Calculated properties

Crystal & Space group & Functional & Result \\
\hline
Sc$_{6}$AsP$_{2}$Se$_{3}$ & C2/m & r²SCAN & mean Bader basin volume (Sc) 11.0 Å³; mean Bader basin volume (As) 29.2 Å³; mean Bader basin volume (P) 27.7 Å³; mean Bader basin volume (Se) 29.4 Å³ \\
Ni3Cu13 & Amm2 & r²SCAN & mean Bader basin volume (Ni) 11.3 Å³; mean Bader basin volume (Cu) 11.2 Å³ \\
La2IrAgGa & P21/m & r²SCAN & mean Bader basin volume (La) 24.2 Å³; mean Bader basin volume (Ir) 26.8 Å³; mean Bader basin volume (Ag) 29.3 Å³; mean Bader basin volume (Ga) 19.6 Å³ \\
AgGaCl$_{5}$ & C2/c & r²SCAN+rVV10 & mean Bader basin volume (Ag) 17.4 Å³; mean Bader basin volume (Ga) 10.9 Å³; mean Bader basin volume (Cl) 30.6 Å³ \\
Sr$_{2}$Al$_{3}$Ge & Pmm2 & r²SCAN & mean Bader basin volume (Sr) 21.2 Å³; mean Bader basin volume (Al) 26.2 Å³; mean Bader basin volume (Ge) 40.7 Å³ \\
Na3Zn4F12 & Im-3 & r²SCAN & mean Bader basin volume (Na) 8.3 Å³; mean Bader basin volume (Zn) 8.0 Å³; mean Bader basin volume (F) 14.1 Å³ \\
LaYFe$_{10}$ & Pmmm & r²SCAN & mean Bader basin volume (La) 20.8 Å³; mean Bader basin volume (Y) 15.0 Å³; mean Bader basin volume (Fe) 15.0 Å³ \\
CaLa$_{2}$YBi$_{4}$ & P2/m & r²SCAN+rVV10 & mean Bader basin volume (Ca) 15.3 Å³; mean Bader basin volume (La) 25.0 Å³; mean Bader basin volume (Y) 18.2 Å³; mean Bader basin volume (Bi) 47.9 Å³ \\
BaFePu$_{2}$N$_{4}$ & Cmcm & r²SCAN & mean Bader basin volume (Ba) 23.6 Å³; mean Bader basin volume (Fe) 10.0 Å³; mean Bader basin volume (Pu) 17.3 Å³; mean Bader basin volume (N) 14.1 Å³ \\
NaCu(IO$_{3}$)$_{3}$ & P$\bar{1}$ & r²SCAN & mean Bader basin volume (Na) 9.0 Å³; mean Bader basin volume (Cu) 9.2 Å³; mean Bader basin volume (I) 17.1 Å³; mean Bader basin volume (O) 15.4 Å³ \\
Sr$_{3}$Zn$_{11}$ & Immm & r²SCAN & mean Bader basin volume (Sr) 18.6 Å³; mean Bader basin volume (Zn) 20.1 Å³ \\
YSc$_{3}$Ni$_{2}$ & C2/m & r²SCAN & mean Bader basin volume (Y) 17.5 Å³; mean Bader basin volume (Sc) 15.3 Å³; mean Bader basin volume (Ni) 28.1 Å³ \\
Cr$_{2}$Pt$_{8}$P & P4/mmm & r²SCAN & mean Bader basin volume (Cr) 9.6 Å³; mean Bader basin volume (Pt) 16.8 Å³; mean Bader basin volume (P) 10.8 Å³ \\
Na$_{2}$CuVF$_{7}$ & Pnma & r²SCAN+U & mean Bader basin volume (Na) 8.8 Å³; mean Bader basin volume (Cu) 8.8 Å³; mean Bader basin volume (V) 7.9 Å³; mean Bader basin volume (F) 14.7 Å³ \\
BaIr2Zn2 & I4/mmm & r²SCAN & mean Bader basin volume (Ba) 23.1 Å³; mean Bader basin volume (Ir) 24.5 Å³; mean Bader basin volume (Zn) 14.2 Å³ \\
Ca3PtZn8 & R-3m & r²SCAN & mean Bader basin volume (Ca) 13.9 Å³; mean Bader basin volume (Pt) 27.2 Å³; mean Bader basin volume (Zn) 18.4 Å³ \\